Q: What does PBEsol give for neutral Zr_Hf in TiZrHf₂O₈ [P4̄2m] (24-atom cell)?
A: The mean outward shift of the defect site's first shell of neighbours is 0.014 Å and the largest shift of a host atom is 0.015 Å.

Q: What does PBEsol give for neutral V_Al (site 2 of 5) in Al₅P₃As₂ [Cm] (30-atom cell)?
A: The mean outward shift of the defect site's first shell of neighbours is -0.265 Å and the largest shift of a host atom is 0.311 Å.

Task: estimate the PBE result for neutral As_In (site 1 of 4) in In₈PAs₇ [R3] (32-atom cell).
Answer: mean outward shift of the defect site's first shell of neighbours -0.095 Å and largest shift of a host atom 0.352 Å

Q: What does PBEsol give for neutral V_In in InTe [Fm3̄m] (32-atom cell)?
A: The mean outward shift of the defect site's first shell of neighbours is 0.015 Å and the largest shift of a host atom is 0.032 Å.

Q: What does PBEsol give for neutral V_Ta in Ga₄Ta₂ScYAs₄ [C222] (24-atom cell)?
A: The mean outward shift of the defect site's first shell of neighbours is 0.080 Å and the largest shift of a host atom is 0.178 Å.

Task: estimate the PBEsol result for a neutral Mo-on-Ni antisite in Sr2NiMoO6 [I4/m] (40-atom cell).
Answer: mean outward shift of the defect site's first shell of neighbours -0.042 Å and largest shift of a host atom 0.084 Å

Q: What does PBE give for a neutral Te vacancy in α-GeTe [R3m] (32-atom cell)?
A: The mean outward shift of the defect site's first shell of neighbours is -0.248 Å and the largest shift of a host atom is 0.265 Å.

Task: estimate the PBE result for neutral Co_Al in B2 AlCo (32-atom cell).
Answer: mean outward shift of the defect site's first shell of neighbours -0.004 Å and largest shift of a host atom 0.028 Å

Task: estimate the PBEsol result for a neutral N vacancy (site 2 of 2) in Zr5CN4 [R-3m] (30-atom cell).
Answer: mean outward shift of the defect site's first shell of neighbours 0.078 Å and largest shift of a host atom 0.086 Å

Q: What does PBE give for neutral V_S (site 2 of 2) in Cu₃TeS₃Cl [Cm] (under +0.5% of biaxial strain in the (11-20) plane, 32-atom cell)?
A: The mean outward shift of the defect site's first shell of neighbours is 0.379 Å and the largest shift of a host atom is 0.773 Å.

Task: estimate the r2SCAN result for neutral V_Te in ZrLi₂TeO₆ [R3] (40-atom cell).
Answer: mean outward shift of the defect site's first shell of neighbours 0.258 Å and largest shift of a host atom 0.516 Å

Q: What does PBE give for neutral V_In in GaInO₃ [R32] (40-atom cell)?
A: The mean outward shift of the defect site's first shell of neighbours is 0.163 Å and the largest shift of a host atom is 0.414 Å.

Q: What does PBEsol give for a neutral Cs vacancy (next to 2 Br, 4 Cl, 4 Cs, 2 I and 2 Rb) in Cs3Rb3Cl3IBr2 [Cmm2] (36-atom cell)?
A: The mean outward shift of the defect site's first shell of neighbours is -0.029 Å and the largest shift of a host atom is 0.557 Å.

Q: What does PBE give for neutral V_O (site 2 of 4) in NbTaO₅ [Cm] (28-atom cell)?
A: The mean outward shift of the defect site's first shell of neighbours is -0.157 Å and the largest shift of a host atom is 0.264 Å.

Task: estimate the PBEsol result for neutral v_Se (3-fold site) in VNb₄Se₈ [P6₃/mmc] (26-atom cell).
Answer: mean outward shift of the defect site's first shell of neighbours -0.036 Å and largest shift of a host atom 0.071 Å

Q: What does PBEsol give for neutral V_Si (site 5 of 5) in SnSi₅ [P3m1] (24-atom cell)?
A: The mean outward shift of the defect site's first shell of neighbours is -0.492 Å and the largest shift of a host atom is 1.361 Å.